DFT results

With r²SCAN, we obtain for Al₂In₃N₂P₃ in R3m, no. 160 (under uniaxial strain of +1.2% in the [1-100] direction) (remark: without LO-TO splitting) a maximum zone-center phonon frequency (no LO-TO splitting) of 705 cm^-1.